Computed values

A Hf atom (bonded to 6 O at 1.95 to 2.59 Å; 4.6 Å from the defect's centre; 1.7 Å into the amorphous HfO2 from the interface) at interstitial H (charge +1; 1.7 Å into the amorphous SiO2 from the interface) in a stack of amorphous HfO2 on amorphous SiO2 was studied in HSE06 ΔSCF (remark: atoms' shifts narrowly missed their lab check; one small model of the interface; the frozen core made Hf's shifts 21% too large in test molecules), where its hafnium 4f binding energy minus its average over the interior of the amorphous HfO₂ lacking the defect equals 0.50 eV.

The complex formed by a substitutional F impurity at the O site and a substitutional N impurity at the O site in monoclinic HfO₂ in No. 14 (charge 0, on the O site with 3 Hf at 2.04 to 2.14 Å and the O site with 4 Hf at 2.14 to 2.25 Å, atom: Hf with 5 O at 2.05 to 2.23 Å, 1 N at 2.11 Å and 1 F at 2.31 Å, 2.1 Å from the defect) was studied in r2SCAN ΔSCF (remark: such values missed their lab check, which had only other elements; the frozen core may make Hf's shifts 10 to 20% too large), where its Hf 4f core-electron binding energy shift (ΔCEBE) relative to the pristine lattice equals -0.22 eV, its initial-state Hf 4f binding-energy shift with respect to the pristine crystal equals -0.12 eV and its final-state contribution to the Hf 4f core-level shift relative to the perfect crystal equals -0.10 eV.

Mg on Hf's site next to a vacancy of O in HfZrO4 in Pc (polar orthorhombic phase, Hf and Zr in alternate (001) planes, charge 0, on the O site with 2 Hf at 2.04 to 2.13 Å and 1 Zr at 2.17 Å, atom: Hf with 6 O at 2.00 to 2.23 Å, 2.4 Å from the defect) was studied in HSE06 ΔSCF on r2SCAN geometries (remark: such values missed their lab check, which had only other elements; the frozen core may make Hf's shifts 10 to 20% too large), where its Hf 4f core-electron binding energy shift (ΔCEBE) relative to the pristine lattice equals 0.03 eV.

Within LAK ΔSCF on r2SCAN geometries, a Hf atom (bonded to 5 O at 1.94 to 2.14 Å; 2.0 Å from the defect's centre; 3.2 Å into the monoclinic HfO2(010) from the electrode's outer plane) at an O vacancy (2.0 Å into the monoclinic HfO2(010) from the electrode's outer plane) in a stack of m-HfO₂(010) with TiN(001) top and bottom electrodes and 3.7 additional O atoms per nm² (remark: atoms' shifts narrowly missed their lab check; one small model of the interface; includes a wider rearrangement of the stack; atoms move off their sites; the defect has rebonded away from its first site; without the defect, a final state screened by an electron from the metal, up to 1 eV under the poorly screened one; a final state screened by an electron from the metal, up to 1 eV under the poorly screened one; the frozen core made Hf's shifts 21% too large in test molecules) is found to have a Hf 4f core-level shift (CLS) referenced to the same atom in the defect-free cell of -0.23 eV.